Simulation summary

DFT-PBE run on In3AlGa2N6 (P31m, No. 157) (remark: doubtful: it includes the strain energy of another functional's geometry) finished: mixing enthalpy with respect to P3m1 InGaN2 and P3m1 InAlN2 = -1.020 meV atom⁻¹